Simulation summary

Calculations on P on Si's site next to vanadium (V, which isn't a vacancy) on Si's site in 4H-SiC (P63mc) (4H polytype, charge 0, spin 1, on the quasi-cubic site of Si and the quasi-cubic site of Si, about C1 symmetry, nucleus: V with 4 C at 2.01 to 2.06 Å, part of the defect and with the most spin) with PBEsol on HSE06 geometries (remark: transition-metal guests' couplings missed their lab check; the orbital term is left out, and may be large) yield an isotropic ⁵¹V hyperfine coupling a of -60.4 MHz and an axial ⁵¹V hyperfine coupling b (A∥ = a + 2b) of 7.69 MHz.